{"formula": "tetragonal P42/nmc phase of HfO₂ with Y (12.5% of cation sites) and Si (6.25% of cation sites), charge-balanced by vacancies on 3.12% of the O sublattice", "case": "σ = 0, single SQS configuration, Hf₂₆Y₄Si₂O₆₂", "xc": "r2SCAN+rVV10", "remark": "the tetragonal cell is distorted, and is tetragonal only on average", "density ρ [g/cm^3]": 9.420}
{"formula": "O₂Si≡Si• centre near the SiO₂/Si(110) interface", "case": "1.4 Å into the a-SiO₂ from interface 1", "xc": "hybrid DFT (HSE06)", "remark": "one site in one model; this method missed its lab check", "unrelaxed charge transition level (+1 → 0, initial-state geometry) with respect to the valence band top of Si [eV]": 1.26, "energy gained by relaxing the defect in charge state 0 from the geometry of charge state +1 [eV]": 0.64, "unrelaxed charge transition level (0 → +1, initial-state geometry) with respect to the valence band top of Si [eV]": -0.10, "energy gained by relaxing the defect in charge state +1 from the geometry of charge state 0 [eV]": 0.71, "configuration coordinate displacement ΔQ for the +1/0 transition [amu^½ Å]": 3.5}
{"formula": "MgO with a hydroxylated (111) face carrying bridging OH at an areal density of 13.1 nm⁻²", "case": "Mg atom (bonded to 3 O of the surface) of the adsorbed product of the step O-H* + O-Mg(C5H5)* → (O)2Mg* + CpH (earlier: MgCp2 binds at O-H and loses Cp as CpH), surface coverage 1.09 nm⁻²", "xc": "r2SCAN ΔSCF on r2SCAN+rVV10 geometries", "remark": "its lab check passed, but had no case like this; its calibration, in a metal, may not carry over; the product may have lower forms", "Mg 2p3/2 XPS binding energy referred to the vacuum level of the surface before adsorption and calibrated to a single measured peak [eV]": 53.22}
{"formula": "diamond cubic elemental silicon", "sg": "Fd3̄m, cubic", "case": "Clᵢ-C_Si, charge -1, Cs but nearly C3v symmetry, local vibrational mode: the 3rd highest of 3, mainly a stretch of Si-Cl", "xc": "HSE06 at r2SCAN's lattice", "ω_harm (64-site cell, 1 k-point) [1/cm]": 575}
{"formula": "one Ru adatom on 0.25 ML Cl/Cu(100)", "xc": "r2SCAN+rVV10", "remark": "the added element's arrangement is assumed", "closest Cl separation at the diffusion saddle point (lowest-barrier hop) [Å]": 2.35, "zTS − z_top(clean) for the lowest-barrier hop [Å]": -0.01, "QTAIM (Bader) charge at the saddle point of the lowest-barrier hop [e]": 0.29, "adatom spin moment magnitude (Hirshfeld) at the lowest-barrier hopping saddle point [μ_B]": 2.21}
{"formula": "gaseous NbO2Br", "case": "name: bromodioxoniobium", "xc": "ωB97M-V//ωB97X-D3(BJ)", "contribution of oxygen 2p atomic orbitals to the molecular orbital that loses an electron on vertical ionization [%]": 97, "RMS radius of the orbital vacated by vertical ionization [Å]": 1.6}
{"formula": "InGaZnO4", "sg": "P2/m", "case": "vacancy of In next to a vacancy of O, with its cations ordered, on the In site with 6 O neighbours at a mean 2.19 Å and the O site with 3 In + 1 Zn neighbours at a mean 2.12 Å, net spin 1 μB at charge +2 and 2 μB at charge +1, in a metastable form at charge +2", "xc": "DD-r2SCAN", "remark": "may be a broken-symmetry spin state; one charge is never the lowest (negative U); from an extrapolated curve; such values missed their lab check", "relaxation energy in charge state +2, from the equilibrium geometry of charge state +1 [eV]": 1.05, "electron–phonon coupling strength (Huang–Rhys factor) in charge state +2, from the geometry of charge state +1": 32}
{"formula": "acac adsorbed on Si-terminated MnP-type RhSi(011) (axes b < a < c)", "case": "acac: acetylacetonate", "xc": "r2SCAN+rVV10//rev-vdW-DF2", "remark": "the same calculation in rev-vdW-DF2 missed its lab check", "formation energy referenced to gas-phase CH₄, H₂O and H₂ [eV]": 4.12}
{"formula": "gas-phase reaction SiH2Me2 + H2O → SiH2Me(OH) + CH4", "xc": "PBE0-D3(BJ)", "absolute wavenumber of the transition state's imaginary normal mode [1/cm]": 1333, "O···H separation in the TS structure for the bond undergoing scission [Å]": 1.203, "Si···C separation in the TS structure for the bond undergoing scission [Å]": 2.213, "transition-state C-H bond length (bond being formed) [Å]": 1.392, "transition-state Si-O bond length (bond being formed) [Å]": 1.917}
{"formula": "AlHCl₂* → AlCl₂* + H* step on the Al-terminated γ-TiAl(110) slab", "xc": "r2SCAN+rVV10//rev-vdW-DF2", "remark": "the same calculation in rev-vdW-DF2 missed its lab check; the slab's lower magnetic state isn't used", "Ea from the adsorbed reactant [eV]": 0.15, "apparent activation energy relative to the gas-phase reactant [eV]": -2.02}
{"formula": "RuCpEt(CO)2 adsorbed on bare TiN(100)", "case": "adsorbed as the whole molecule, 0.86 per square nanometre", "xc": "rev-vdW-DF2", "d_min(O_ads-Ti_surf) [Å]": 2.14}
{"formula": "gaseous SnMeBr2", "case": "name: dibromo(methyl)tin", "xc": "binary-encounter-Bethe (BEB) theory on Hartree-Fock orbitals with an ωB97M-V threshold", "remark": "not checked against measurements", "Maxwellian electron-impact ionization rate coefficient at Te = 2 eV [m³/s]": 5.5e-16, "Maxwellian electron-impact ionization rate coefficient at Te = 3 eV [m³/s]": 4.1e-15, "Maxwellian electron-impact ionization rate coefficient at Te = 5 eV [m³/s]": 2.5e-14, "Maxwellian electron-impact ionization rate coefficient at Te = 10 eV [m³/s]": 1.2e-13}